First-principles data

formula & symmetry & theory & result \\
\hline
Mo3KS3 & P63/m & HSE06+SOC & undoped conductivity over relaxation time (300 K) 69 ×10¹⁸ per Ω m s; undoped conductivity over relaxation time (600 K) 84 ×10¹⁸ per Ω m s; undoped conductivity over relaxation time (900 K) 87 ×10¹⁸ per Ω m s \\
Sc2GeAs & Cmcm & DFT-r2SCAN & electron phonon coupling lambda 0.27; three lowest branches share of lambda 31 %; superconducting temperature 0.00 K; superconducting temperature anisotropic 0.00 K; Sommerfeld coefficient with phonon enhancement 3.8 mJ/(K² mol of formula units); states of both spins at Fermi level 0.32 per eV per atom \\